Simulation summary

Within rev-vdW-DF2 on r2SCAN+rVV10 geometries, single Nb atom on freestanding graphene with a divacancy reconstructed into three pentagons and three heptagons (remark: not checked against measurements) is found to have a barrier to pass through the sheet from where it lands of 3.21 eV.
Within r2SCAN+rVV10, one calcium atom on free-standing monolayer 1H-WSe2 with a vacancy of one tungsten and all its six selenium neighbours (remark: not checked against measurements; the empty opening is metastable; leaving the opening costs more) is found to have a barrier to pass through the sheet from where it lands of 0.12 eV.
Within HSE06+rVV10 on r2SCAN+rVV10 geometries, single Sc atom on S-deficient freestanding monolayer 1T-HfS2, one S atom removed from the top surface (remark: not checked against measurements; may not be converged) is found to have a barrier to pass through the sheet from where it lands (from above) of 2.48 eV and a barrier to pass through the sheet from where it lands (from below) of 2.62 eV.
Within r2SCAN+rVV10, single Cs atom on freestanding GaSe monolayer with one Se vacancy in the top Se layer (remark: not checked against measurements; may not be converged) is found to have a barrier to pass through the sheet from where it lands (from above) of 5.20 eV and a barrier to pass through the sheet from where it lands (from below) of 5.09 eV.
Within r2SCAN+rVV10, single Pb atom on Se-deficient freestanding monolayer 1T-PtSe2, with a closest pair of Se atoms removed from the top and bottom surfaces (remark: not checked against measurements; leaving the opening costs more) is found to have a barrier to pass through the sheet from where it lands of 1.31 eV.
Within r2SCAN+rVV10, one Cl atom on free-standing monolayer 1H-MoS2 with one S vacancy in the upper face (remark: r2SCAN+rVV10 missed the one such barrier measured; bonds of the sheet break open; new bonds form within the sheet; the guest pulls one of the sheet's atoms from its place; the atom probably desorbs more easily than it passes) is found to have a barrier to pass through the sheet from where it lands (from above) of 6.65 eV and a barrier to pass through the sheet from where it lands (from below) of 4.42 eV.
single Zr atom on freestanding GaS monolayer with one S vacancy in the top S layer was studied in RPBE on r2SCAN+rVV10 geometries (remark: not checked against measurements; may not be converged; a trap on the path costs more to leave; from below, a trap on the path costs more to leave; leaving the opening costs more), where its barrier to pass through the sheet from where it lands (from above) equals 0.94 eV and its barrier to pass through the sheet from where it lands (from below) equals 0.12 eV.